{"formula": "melt-quenched amorphous tin-tellurium-sulfur (8 at.% Sn, 85 at.% Te and 7 at.% S)", "xc": "r2SCAN+rVV10", "remark": "a learned potential made the glass; this method failed its lab check; its conductivities tend to be low", "diffuson thermal conductivity (Allen-Feldman) at 300 K [W/mK]": 0.147, "thermal diffusivity (300 K) [mm²/s]": 0.128}
{"formula": "amorphous In55Zn45 oxide", "xc": "r2SCAN+rVV10", "remark": "a learned potential made the glass; this method failed its lab check; its conductivities tend to be low", "diffuson thermal conductivity (Allen-Feldman) at 300 K [W/mK]": 0.788, "thermal diffusivity (300 K) [mm²/s]": 0.305}
{"formula": "amorphous Zn49In39Al12 oxide", "xc": "r2SCAN+rVV10", "remark": "a learned potential made the glass; this method failed its lab check; its conductivities tend to be low", "diffuson thermal conductivity (Allen-Feldman) at 300 K [W/mK]": 0.731, "thermal diffusivity (300 K) [mm²/s]": 0.287}
{"formula": "melt-quenched amorphous Si19.9B14.8Li2.2O63.1", "xc": "r2SCAN+rVV10", "remark": "a learned potential made the glass; this method failed its lab check; its conductivities tend to be low", "diffuson thermal conductivity (Allen-Feldman) at 300 K [W/mK]": 0.811, "thermal diffusivity (300 K) [mm²/s]": 0.466}